| crystal | space group | case | theory | remark | substitution energy [eV] |
|---|---|---|---|---|---|
| pyrite-type PdN2 | Pa-3, cubic | O-on-N substitution (O_{N}), on 1 of 32 sublattice sites | MACE-MPA-0 (machine-learned potential) | - | -0.7 |
| inverse Heusler CoFe2Ge | - | Al-on-Ge substitution (Al_{Ge}), on 1 of 8 sublattice sites | DFT (PBEsol) | - | -0.4 |
| Ba3PAs | Cmmm, orthorhombic | Ge-on-As substitution (Ge_{As}) (4-fold site), on 1 of 6 sublattice sites | SOGGA | doubtful: it includes the strain energy of another functional's geometry | 1.7 |
| orthorhombic Cu3AsS4 | - | Sn-on-Cu substitution (Sn_{Cu}) (site 2 of 2), on 1 of 12 sublattice sites | hybrid DFT (HSE06) | doubtful: it includes the strain energy of another functional's geometry | 2.3 |